First-principles data

compound, symmetry, method, effective mass of electrons [m₀]
Zn3BeTe4, I-42m, r²SCAN+rVV10, 0.28
Li4ZrRuO6, C2, r²SCAN, 5.20
La2UO6, Immm, r²SCAN, 4.80
MgNiMn3O8, R-3m, r²SCAN+U, 1.50
α-Ti(HAsO4)2·H2O, -, r²SCAN+rVV10, 3.70
Na3YSc2Se6, C2/m, r²SCAN, 0.71
Ba2TiOF6, Cc, r²SCAN, 33.00
Ba3FeNb2O9, C2/m, r²SCAN+U, 1.00
CsInPo2, I4/mcm, r²SCAN+rVV10, 0.28
K3LiZn2F8, P-3m1, r²SCAN, 0.68
C2O2Cl2, Pbca, r²SCAN+rVV10, 4.40
NaMoSiO5, C2/c, r²SCAN+U, 1.50